{"compound": "Ba2Mg2SeS3", "space_group": "Pmm2, #25", "method": "HSE06", "computed Eg [eV]": 3.0}
{"compound": "BaSrZnAs2", "space_group": "Cmc21, #36", "method": "HSE06", "computed Eg [eV]": 1.1}
{"compound": "CrCu3Te3Se", "space_group": "R3m", "method": "HISS", "computed Eg [eV]": 0.0}
{"compound": "TiAl2", "space_group": "P21/m, #11", "method": "rVV10", "computed Eg [eV]": 0.0}
{"compound": "Ca4Rh2NiPdZn2", "space_group": "Cm, #8", "method": "HSE06", "computed Eg [eV]": 0.0}
{"compound": "ZrPt2SSe5", "space_group": "P3m1, #156", "method": "optB88-vdW", "computed Eg [eV]": 0.0}
{"compound": "hexagonal Ga2S3", "space_group": "P61", "method": "GW (G₀W₀@PBEsol)", "computed Eg [eV]": 3.1, "experiment": "Ga2S3 (Cc): band gap = 2.8 eV"}
{"compound": "Mo8CuAg", "space_group": "P-1", "method": "HSE06", "computed Eg [eV]": 0.0}